Calculated properties

crystal, space group, system, measured, theory, remark, conduction-band effective mass [m_e]
Cd3ZnSe2Te2, "Cm, monoclinic", -2% uniaxial deformation along [001], -, GLLB-SC, -, 0.09
beta-Si3N4, "P63/m, hexagonal", +3% (11-20) biaxial strain, "Si3N4 (amorphous): electron mass 0.5 m_e (film, approximate value)", PBE+D3, -, 0.50
WMo3Te8, Imm2, -, -, r2SCAN meta-GGA, doubtful, 0.51
LaBiAl2O6, P42/mcm, -, -, r2SCAN+D3(BJ), -, 0.49
Rb2CaH2Cl2, "P4/mmm, tetragonal", with the lattice vectors of K2CaH2Cl2, -, r2SCAN+D3(BJ), -, 0.88
LiAsF6, R-3, on the lattice of LiPF6, -, DFT (PBE), -, 1.25
CdMnTe2, "Cm, monoclinic", -1.5% (001) biaxial strain, -, DFT (PBEsol), -, 1.16
SnGeS2, Pmn21, -, -, DFT-LDA, -, 0.19
ordered Sn0.5Ge0.5N, "Ima2, orthorhombic", -2.25% (001) biaxial strain, -, vdW-DF-C09, -, 0.25
TaNbN2, C2, "-3.6% uniaxial strain along [100], other dimensions held", -, DFT (PBE), doubtful, 0.47
ordered Ge0.125Si0.875C, "P3m1, trigonal", +2% uniaxial deformation along [0001], -, rVV10, doubtful: the result may have an error that comes from the set-up or the analysis, 0.37
ordered Cd0.5Zn0.5S, "Cm, monoclinic", +1% uniaxial deformation along [001], -, DFT (PBEsol), -, 0.14
Mg2GeTiO6, "Cc, monoclinic", with the lattice vectors of Mg2GeSiO6, -, DFT-LDA, doubtful, 1.00
Bi2Sb2S3Se3, "R3m, rhombohedral", at p = 1 GPa, -, r2SCAN meta-GGA, -, 0.20
Cs3ZnBr5, "I4/mcm, tetragonal", -4.5% (001) biaxial strain, -, DFT-LDA, -, 0.34
K2PdC2, "P-3m1, trigonal", with the lattice vectors of Rb2PdC2, -, PBEsol+SOC, -, 0.37